{"compound": "K8AuI4Br3", "space_group": "R-3m", "method": "r2SCAN+rVV10", "nearest neighbours (K–Br) [Å]": 3.31, "nearest neighbours (K–Au) [Å]": 3.33, "nearest neighbours (K–I) [Å]": 3.45}
{"compound": "Cs2As2O5", "space_group": "P1", "method": "r2SCAN", "nearest neighbours (As–O) [Å]": 1.66, "nearest neighbours (Cs–O) [Å]": 2.95}
{"compound": "Sr2ScPt7P3", "space_group": "I-4m2", "method": "r2SCAN", "nearest neighbours (Pt–P) [Å]": 2.36, "nearest neighbours (Pt–Pt) [Å]": 2.83, "nearest neighbours (Sc–Pt) [Å]": 2.83, "nearest neighbours (Sr–P) [Å]": 3.08}
{"compound": "Sc2FeCuC", "space_group": "P4/mmm", "method": "r2SCAN", "nearest neighbours (Fe–C) [Å]": 1.82, "nearest neighbours (Sc–C) [Å]": 2.27, "nearest neighbours (Sc–Cu) [Å]": 2.91}
{"compound": "CaMg5In6", "space_group": "Immm", "method": "r2SCAN", "nearest neighbours (Mg–In) [Å]": 3.09, "nearest neighbours (Ca–In) [Å]": 3.23}
{"compound": "K2HgSnPo4", "space_group": "I-42m", "method": "r2SCAN+rVV10", "nearest neighbours (Sn–Po) [Å]": 2.89, "nearest neighbours (Hg–Po) [Å]": 2.98, "nearest neighbours (K–Po) [Å]": 3.68}
{"compound": "Y4CuAu3", "space_group": "Pmm2", "method": "r2SCAN", "nearest neighbours (Cu–Au) [Å]": 2.86, "nearest neighbours (Y–Cu) [Å]": 2.97, "nearest neighbours (Y–Au) [Å]": 2.98, "nearest neighbours (Au–Au) [Å]": 2.99}
{"compound": "Sc4Ir3Al16", "space_group": "P4/mmm", "method": "r2SCAN", "nearest neighbours (Ir–Al) [Å]": 2.40, "nearest neighbours (Al–Al) [Å]": 2.61, "nearest neighbours (Sc–Al) [Å]": 2.95}
{"compound": "LiAcOS", "space_group": "P4/nmm", "method": "r2SCAN", "nearest neighbours (Ac–O) [Å]": 2.45, "nearest neighbours (Li–S) [Å]": 2.48}
{"compound": "K3BiNi2O6", "space_group": "C2/m", "method": "r2SCAN+U", "nearest neighbours (Bi–O) [Å]": 2.14, "nearest neighbours (Ni–O) [Å]": 2.14, "nearest neighbours (K–O) [Å]": 2.63}
{"compound": "Ag4InGa2", "space_group": "Cmmm", "method": "r2SCAN", "nearest neighbours (Ag–Ga) [Å]": 2.67, "nearest neighbours (Ag–In) [Å]": 2.92}
{"compound": "YGa6Al5", "space_group": "Cmmm", "method": "r2SCAN", "nearest neighbours (Al–Al) [Å]": 2.60, "nearest neighbours (Ga–Al) [Å]": 2.76, "nearest neighbours (Y–Ga) [Å]": 3.04}
{"compound": "Pb6Se5S", "space_group": "C2/m", "method": "r2SCAN+rVV10", "nearest neighbours (Pb–S) [Å]": 3.00, "nearest neighbours (Pb–Se) [Å]": 3.05}
{"compound": "Sr2TaMoO6", "space_group": "P21/c", "method": "r2SCAN+U", "nearest neighbours (Ta–O) [Å]": 1.98, "nearest neighbours (Mo–O) [Å]": 2.11, "nearest neighbours (Sr–O) [Å]": 2.54}
{"compound": "ordered Cs0.5Na0.5TlBr4", "space_group": "I-4", "method": "r2SCAN+rVV10", "nearest neighbours (Tl–Br) [Å]": 2.60, "nearest neighbours (Na–Br) [Å]": 3.16, "nearest neighbours (Cs–Br) [Å]": 3.46}
{"compound": "CsK4Ag3F12", "space_group": "Im-3", "method": "r2SCAN", "nearest neighbours (Ag–F) [Å]": 2.02, "nearest neighbours (K–F) [Å]": 2.58, "nearest neighbours (Cs–F) [Å]": 3.38}
{"compound": "Ti2Mo13", "space_group": "P-1", "method": "r2SCAN", "nearest neighbours (Mo–Mo) [Å]": 2.69, "nearest neighbours (Ti–Mo) [Å]": 2.73}
{"compound": "Ba2CoPdN", "space_group": "P4/mmm", "method": "r2SCAN", "nearest neighbours (Co–N) [Å]": 1.78, "nearest neighbours (Ba–N) [Å]": 2.86, "nearest neighbours (Ba–Pd) [Å]": 3.37}
{"compound": "CrMnFeGa", "space_group": "I-4m2", "method": "r2SCAN", "nearest neighbours (Cr–Fe) [Å]": 2.65, "nearest neighbours (Cr–Mn) [Å]": 2.65, "nearest neighbours (Mn–Ga) [Å]": 2.65}
{"compound": "BaGaSbS4", "space_group": "P21/m", "method": "r2SCAN+rVV10", "nearest neighbours (Ga–S) [Å]": 2.20, "nearest neighbours (Sb–S) [Å]": 2.47, "nearest neighbours (Ba–S) [Å]": 3.05}
{"compound": "Y2Nb3Si4", "space_group": "P41212", "method": "r2SCAN", "nearest neighbours (Si–Si) [Å]": 2.49, "nearest neighbours (Nb–Si) [Å]": 2.59, "nearest neighbours (Y–Si) [Å]": 2.84}
{"compound": "CeSnCl6", "space_group": "P-31c", "method": "r2SCAN+rVV10", "nearest neighbours (Ce–Cl) [Å]": 2.64, "nearest neighbours (Sn–Cl) [Å]": 2.77}
{"compound": "Y2Ir3Al9", "space_group": "Cmcm", "method": "r2SCAN", "nearest neighbours (Ir–Al) [Å]": 2.55, "nearest neighbours (Y–Al) [Å]": 3.04}
{"compound": "Sc5Rh2In4", "space_group": "Pbam", "method": "r2SCAN", "nearest neighbours (Sc–Rh) [Å]": 2.61, "nearest neighbours (Rh–In) [Å]": 2.86, "nearest neighbours (Sc–In) [Å]": 3.03}
{"compound": "Ni(C2H8N2)(C2O4)", "space_group": "C2/m", "method": "r2SCAN+rVV10", "nearest neighbours (N–H) [Å]": 1.02, "nearest neighbours (H–C) [Å]": 1.09, "nearest neighbours (C–O) [Å]": 1.26, "nearest neighbours (Ni–O) [Å]": 2.07}
{"compound": "InGa14Sn", "space_group": "Amm2", "method": "r2SCAN", "nearest neighbours (Ga–Ga) [Å]": 2.65, "nearest neighbours (Ga–Sn) [Å]": 2.83, "nearest neighbours (In–Ga) [Å]": 2.84}
{"compound": "Ag5Al7", "space_group": "Pmm2", "method": "r2SCAN", "nearest neighbours (Ag–Al) [Å]": 2.76, "nearest neighbours (Al–Al) [Å]": 2.83}
{"compound": "Na3Tl3FeO8", "space_group": "C2/m", "method": "r2SCAN", "nearest neighbours (Fe–O) [Å]": 1.87, "nearest neighbours (Tl–O) [Å]": 2.21, "nearest neighbours (Na–O) [Å]": 2.37}
{"compound": "SmDyEr2N4", "space_group": "P2/m", "method": "r2SCAN", "nearest neighbours (Er–N) [Å]": 2.41, "nearest neighbours (Dy–N) [Å]": 2.46, "nearest neighbours (Sm–N) [Å]": 2.48}
{"compound": "ordered ScPdGa1.5Al0.5", "space_group": "Cm", "method": "r2SCAN", "nearest neighbours (Pd–Al) [Å]": 2.52, "nearest neighbours (Pd–Ga) [Å]": 2.54, "nearest neighbours (Sc–Pd) [Å]": 2.77}
{"compound": "PtIn6Ge2", "space_group": "P-62m", "method": "r2SCAN", "nearest neighbours (In–Ge) [Å]": 2.82, "nearest neighbours (Pt–In) [Å]": 2.84}
{"compound": "ordered Ba3PBr0.5Cl1.5", "space_group": "C2/m", "method": "r2SCAN+rVV10", "nearest neighbours (Ba–P) [Å]": 3.06, "nearest neighbours (Ba–Cl) [Å]": 3.18, "nearest neighbours (Ba–Br) [Å]": 3.29}